crystal	case	functional	remark	result
freestanding (111)-oriented Hf0.5Zr0.5O2 thin film 6 cation layers thick, cut from the ferroelectric orthorhombic Pca2_1 phase	polar axis c, Hf and Zr in alternate planes, with 1 × (OH⁻ added on the positive face and H⁺ added on the negative face), doped with 2 N for O and 1 O vacancy per 45 Å² cell, dopants in the outermost cation layer at the polarization's positive face	LDA on r2SCAN+rVV10 geometries	not checked against measurements; includes a lasting rearrangement of the host; sensitive to the arrangement of H	E_vac offset change vs. undoped film (P+ face minus P− face) -0.31 eV
freestanding (010)-oriented HfO2 thin film 6 cation layers thick, cut from the ferroelectric orthorhombic Pca2_1 phase	c is the polar axis, 2×1 cell, bare, 2 La substituting Hf plus 1 missing O per 53 Å² cell, in the film's middle layers	r2SCAN on r2SCAN+rVV10 geometries	not checked against measurements; includes the doped film's leaving its phase; its sign can depend on which middle layer the dopants took	vacuum-level step of the doped film minus that of the undoped film (each as the originally higher-level face minus the other) -1.73 eV
freestanding (111)-oriented HfO2 thin film 6 cation layers thick, cut from the ferroelectric orthorhombic Pca2_1 phase	polar axis c, 1 × (OH⁻ on +P face, H⁺ on −P face) per 45 Å² cell, 2 Y on Hf sites and 1 O vacancy per cell, dopants in the outermost cation plane on the negative side	r2SCAN+rVV10	not checked against measurements; includes a lasting rearrangement of the host; sensitive to the arrangement of H	E_vac offset change vs. undoped film (P+ face minus P− face) 1.00 eV
t-Hf0.5Zr0.5O2 (101) slab in vacuum (P42/nmc, 6 cation layers)	indexed on a 3.6 × 3.6 × 5.2 Å cell, Hf and Zr in alternate planes, with 2 H2O taken up on each face, doped with 1 La for Hf and 1 interstitial H per 45 Å² cell, dopants in the outermost cation layer at the face with the higher vacuum level before doping	LDA on r2SCAN+rVV10 geometries	not checked against measurements; sensitive to the arrangement of H	vacuum-level step of the doped film minus that of the undoped film (each as the originally higher-level face minus the other) -0.81 eV